Calculated properties

thermal ALD Rh on Rh(100), pulse sequence [RhCl(CO)2]2 → CH3OH, doses: 10 Pa for 2 s then 100 Pa for 10 s, with 5 s purges by a mean-field microkinetic model on optB88-vdW//rev-vdW-DF2 (worse than guessing on published processes) (remark: this model missed its lab check; the model has no sink for the precursor's carbon, so any that stays limits growth; unlimited, CVD-like growth from an endless supply of gas, with solid C favoured) => net Rh loading per cycle at T = 400 °C 1400 atoms/nm²